Calculated properties

amorphous In-Zn oxide (In:Zn = 1:3), In atom (bonded to 5 O; 3.86 Å from the defect) at an O vacancy holding one H (charge -1; as H on metal; the missing O was bonded to 1 In and 3 Zn; nearest metals Zn at 1.5 Å, Zn at 1.8 Å, In at 2.0 Å, Zn at 2.5 Å and Zn at 3.1 Å)
functional: r2SCAN
remark: not checked against measurements; a learned potential made the glass; it may ionize in a larger cell; metals trap two of the electrons, and in HSE06 such forms are almost never as stable as charge +1; without the cell's charged background, about 0.2 eV higher per unit of positive charge; with the core hole its sign may differ
initial-state ΔBE(In 1s) vs. the In mean in the defect-free film: 0.21 eV
defect-induced initial-state shift in the In 1s binding energy of the same atom: 0.04 eV

dissociation of adsorbed Al(CH3)2ClI into Al(CH3)2I* and Cl* on Al-terminated Al3Ti(110)
functional: r2SCAN+rVV10//rev-vdW-DF2
remark: the same calculation in rev-vdW-DF2 missed its lab check; a lower path, on which other bonds change too, may exist
intrinsic activation energy of the surface step, from the adsorbed reactant: 0.79 eV

glassy phosphosilicate network of composition Si32P4O74 with 0.125 P atoms per Si, reaction P-O + H2O → P-OH + H-O of one molecule with one P-O bond, one typical site, d(P–O) = 1.54 Å, ∠P–O–Si = 157°, attacked P coordination 4 O, leaving O coordination 1 P + 1 Si
functional: transition-state theory on r2SCAN+rVV10
remark: not checked against measurements; the glass is a bond-switching model; other bonds change too; may be several orders of magnitude too high; the highest of 2 saddles; the H passes by way of another atom; a higher saddle may lie on the way; no tunnelling or back reaction
log₁₀ k_eff (effective rate per bond in s⁻¹, equilibrium with 1 bar gas, 25 °C): -16.8

bare NiO(100), etch step *Ni + *OH + HCl(g) → *Ni-Cl + H2O(g) (HCl turning OH into H2O; once the site has reacted with 1 HCl), 1.38 nm² cell
functional: HSE06-D3(BJ)//r2SCAN+rVV10
remark: not checked against measurements; no Hubbard U; other bonds change too
overall reaction energy at the most favorable site found, separated reactants to separated products: -0.07 eV